Simulation summary

Fe1 Ta1 (space group Pm3̄m), up-up-down-down spin configuration by DFT-LDA → near-Fermi-level density of states (DOS, window half-width ≈ 0.4 eV) 1.181 states/eV per atom, largest local spin magnetic moment μ_spin 0.764 μ_B
ordered Sr₀.₅Ca₀.₅Pt₃Al₂ (space group P6/mmm) by PET-MAD-S 1.6 (machine-learned potential) (remark: without LO-TO splitting) → ω_max(Γ) 434 1/cm
Bi1 Cu2 O2 Se2 Y1 (space group Cmm2), under 15 GPa by HSE → theoretical minimum direct band gap 2.623 eV
Co4 Ni3 Pd3 (space group P3m1), uniaxial [112̄0] strain of +1% by PBEsol+DMFT → max. long-lived d moment (PM state) 1.480 μ_B, instantaneous d-shell moment (maximum over sites) 1.843 μ_B, m*/m_band 3.072
Co1 In1 Sc1 Ti1 (space group P4mm) by PET-OMat-S (machine-learned potential) → atomic volume 17.6 Å³/atom
C15 UAl₂ by r²SCAN → magnetic moment 0.99 μ_B/atom
Hf5 Ir4 Pd1 (space group P4/mmm) by PET-MAD-S 1.6 (machine-learned potential) → G_Hill 46.11 GPa, Hill-averaged Young's modulus 127.5 GPa, elastic stiffness constant C11 220.7 GPa, elastic stiffness constant C12 152.7 GPa, elastic stiffness constant C13 154.6 GPa, elastic stiffness constant C33 276.4 GPa
As1 P1 Ta1 (space group P2/c), uniaxial [010] strain of -0.8% by r²SCAN → total energy per atom referenced to zero strain 0.894 meV atom⁻¹, σ (uniaxial, tension positive) -2.032 GPa